First-principles data

With HSE06 + spin-orbit coupling, we obtain for In<sub>0.1875</sub>Al<sub>0.8125</sub>P/GaAs<sub>0.5</sub>P<sub>0.5</sub>, pseudomorphic on AlP(001) a band offset CBM(GaAs<sub>0.5</sub>P<sub>0.5</sub>) − CBM(In<sub>0.1875</sub>Al<sub>0.8125</sub>P) of 0.530 eV, a band offset VBM(In<sub>0.1875</sub>Al<sub>0.8125</sub>P) − VBM(GaAs<sub>0.5</sub>P<sub>0.5</sub>) of -0.777 eV, a theoretical band gap of In<sub>0.1875</sub>Al<sub>0.8125</sub>P of 2.120 eV and a theoretical band gap of GaAs<sub>0.5</sub>P<sub>0.5</sub> of 1.873 eV.
Calculations on a PdCoO<sub>2</sub>(01-12) contact on c-BN(110) with r2SCAN+rVV10 with HSE06 band edges (remark: this method failed a lab check: a barrier's change between two metals on one substrate) yield an electron Schottky barrier of 3.44 eV and a hole Schottky barrier of 2.35 eV.
Calculations on a Cr<sub>3</sub>Si contact to diamond(110) with r2SCAN with HSE06 band edges (remark: this method failed its lab check) yield an electron Schottky barrier of 4.17 eV and a hole Schottky barrier of 1.13 eV.
With a dielectric-dependent hybrid + spin-orbit coupling, we obtain for YScO<sub>3</sub>/K<sub>0.5</sub>Na<sub>0.5</sub>Ta<sub>0.25</sub>Nb<sub>0.75</sub>O<sub>3</sub>, pseudomorphic on SrTiO<sub>3</sub>(001) a band offset VBM(YScO<sub>3</sub>) − VBM(K<sub>0.5</sub>Na<sub>0.5</sub>Ta<sub>0.25</sub>Nb<sub>0.75</sub>O<sub>3</sub>) of -0.132 eV, a theoretical band gap of YScO<sub>3</sub> of 6.835 eV and a theoretical band gap of K<sub>0.5</sub>Na<sub>0.5</sub>Ta<sub>0.25</sub>Nb<sub>0.75</sub>O<sub>3</sub> of 3.276 eV.
Calculations on the Ta<sub>5</sub>N<sub>6</sub>(10-10)/WO<sub>3</sub>(001) interface with r2SCAN+rVV10 yield a minimum interfacial distance of 1.96 Å and an interfacial dipole shift of -1.96 eV.
With r2SCAN+rVV10, we obtain for the Ni<sub>3</sub>Se<sub>2</sub>(10-11)/La<sub>4</sub>O<sub>4</sub>Se<sub>3</sub>(100) interface a minimum interfacial distance of 2.02 Å and an interfacial dipole shift of 1.36 eV.
With r2SCAN with HSE06 band edges, we obtain for ScH2 on diamond(111) (remark: this method failed its lab check) an electron Schottky barrier of 4.24 eV and a hole Schottky barrier of 1.06 eV.
Calculations on a C<sub>49</sub>-TiSi<sub>2</sub> contact to ZnO(10-10) with r2SCAN meta-GGA yield a γ<sub>int</sub> of -1.33 J/m^2.
Calculations on WSe<sub>2</sub> monolayer in contact with Pb(110) with r2SCAN+rVV10 with HSE06 band edges (remark: this method failed a lab check: a barrier's change between two contacts, against spectra) yield an electron Schottky barrier of 0.566 eV and a hole Schottky barrier of 1.183 eV.
Calculations on an Au<sub>3</sub>Fe/amorphous HfO<sub>2</sub> gate stack with r2SCAN with HSE06 band edges (remark: a learned potential made the glass; doubtful) yield a hole Schottky barrier of 3.164 eV.
Calculations on a TiGa<sub>3</sub>(112) contact on MgH<sub>2</sub>(100) with r2SCAN+rVV10 with HSE06 band edges (remark: this method failed a lab check: a barrier's change between two metals on one substrate) yield an electron Schottky barrier of 1.22 eV and a hole Schottky barrier of 3.66 eV.
Calculations on BaSrTi<sub>2</sub>O<sub>6</sub>(100) [perovskite (110)] deposited on trigonal Si<sub>3</sub>N<sub>4</sub>(10-10) with r2SCAN+rVV10 with HSE06 band edges yield a band offset VBM(BaSrTi<sub>2</sub>O<sub>6</sub>) − VBM(Si<sub>3</sub>N<sub>4</sub>) of -1.67 eV and a band offset CBM(BaSrTi<sub>2</sub>O<sub>6</sub>) − CBM(Si<sub>3</sub>N<sub>4</sub>) of -4.50 eV.